DFT results

Formula & Symmetry & System & observed & Method & Remark & Result \\
\hline
IBr$_{3}$ & #2 & at a pressure of 3 GPa & - & DFT-LDA & - & cell volume per atom 27.5 Å³ per atom \\
GeC$_{2}$N$_{4}$ & #224 & - & - & DD-r2SCANH & - & computed minimum vertical band gap 7.917 eV \\
rock-salt InAs & Fm-3m & -2% biaxial strain in the (001) plane & - & GFN1-xTB (tight binding) & - & lowest optical phonon frequency at Γ (imaginary shown as negative) 201.5 1/cm \\
Mn$_{2}$InGa$_{2}$ & #65 & - & - & AM05 & not the ground state & density of electronic states g(E) within roughly 0.2 eV on either side of the Fermi level 0.716 states/eV per atom; DOS spin polarization near E$_{F}$ -36.70 %; maximum local spin moment 2.828 μ_B \\
InGa$_{4}$P$_{2}$As$_{3}$ & #160 & (0001) plane strained biaxially by -1.2% & - & TASK & - & computed band gap 1.69 eV \\
CoCuSn8 & C222 & - & - & r2SCAN meta-GGA & - & lowest optical phonon frequency at Γ (imaginary shown as negative) 43.19 1/cm \\
HgMnSeTe & #156 & - & - & DFT (PBEsol) & not the ground state & magnetic moment 1.24 μB per atom \\
YScAlN3 & P3m1 & - & - & PET-OMat-S (machine-learned potential) & - & lowest optical phonon frequency at Γ (imaginary shown as negative) 139.6 1/cm; lattice thermal conductivity at room temperature, averaged over x, y and z 6.486 W/(m·K); phonon thermal conductivity κ$_{ph}$ in the plane normal to c at room temperature 6.368 W/(m·K); lattice thermal conductivity κ$_{L}$ along c at room temperature 6.723 W/(m·K); direction-averaged lattice contribution to the thermal conductivity at room temperature with every element isotopically pure 6.487 W/(m·K) \\
GeSb2Se2Te2 & R-3m & - & - & PET-OMat-S (machine-learned potential) & - & second-order elastic constant C$_{44}$ 27.02 GPa; isotropic Poisson ratio (VRH) 0.337; polycrystalline P-wave velocity 3.561 km s⁻¹; isotropic aggregate V$_{S}$ 1.764 km s⁻¹; θ$_{D}$ from elastic constants 195.5 K \\
In$_{5}$As$_{4}$Sb & #119 & - & - & PET-OMat-S (machine-learned potential) & - & cell volume per atom 31.0 Å³ per atom \\
BaTaP$_{2}$ & #166 & - & - & PET-OMat-S (machine-learned potential) & - & cell volume per atom 22.6 Å³ per atom \\
CN$_{2}$OS$_{2}$ & #19 & - & - & HSE06+D3(BJ) & - & lowest optical phonon frequency at Γ (imaginary shown as negative) 42.15 1/cm \\
SnPt$_{3}$S$_{4}$Se$_{2}$Te$_{2}$ & #8 & - & - & DFT-LDA & doubtful: it includes the strain energy of another functional's geometry & energy of mixing ΔE$_{mix}$ (reference states: Pt$_{2}$S$_{2}$SeTe and Sn$_{2}$S$_{2}$SeTe, both in space group Pm) -3.357 meV per atom \\
Ga2NAs & P3m1 & - & - & DFT-LDA & - & density of electronic states g(E) within roughly 0.2 eV on either side of the Fermi level 0.135 states/eV per atom \\
MoCo & #123 & (001) plane strained biaxially by +1% & - & HSE06 hybrid DFT & - & cell volume per atom 12.6 Å³ per atom \\
tetragonal BaTiO$_{3}$ & #99 & -2.4% equibiaxial strain in (110), other strain components zero & unstrained BaTiO3 (tetragonal, P4mm): band gap = 3.2 eV (approximate) & HSE06 hybrid DFT & - & computed band gap 3.31 eV \\
RbCa$_{2}$TaO$_{5}$ & #71 & - & - & r2SCAN meta-GGA & - & average electron effective mass 1.07 mₑ \\
Ta5V & P4/mmm & - & - & SOGGA & - & density of electronic states g(E) within roughly 0.4 eV on either side of the Fermi level 1.368 states/eV per atom \\
SrSbAs & P3m1 & - & - & AM05 & - & cell volume per atom 29.1 Å³ per atom \\
RbZnInBr$_{6}$ & #149 & - & - & HSE06 hybrid DFT & - & computed band gap 3.91 eV \\
Si$_{3}$N$_{2}$O$_{3}$ & #63 & - & - & DFT (PBEsol) & - & reciprocal of the direction-averaged inverse hole effective mass 0.902 mₑ; arithmetic mean of the Voigt and Reuss shear moduli 131.7 GPa; VRH Young's modulus 332.7 GPa; isotropic Poisson ratio (VRH) 0.264; polycrystalline P-wave velocity 10.44 km s⁻¹ \\
Cd$_{4}$ZnSe$_{2}$Te$_{3}$ & #160 & - & - & PET-OMat-S (machine-learned potential) & - & bulk modulus B$_{0}$ 38 GPa \\
RbAuO$_{2}$ & #12 & in the KAuO$_{2}$ lattice & - & DFT (PBEsol) & - & median photon energy of the optical transitions 6.236 eV \\
CsCl-type AlIr & - & - & - & DFT (PBEsol) & - & bulk modulus B$_{0}$ 248 GPa \\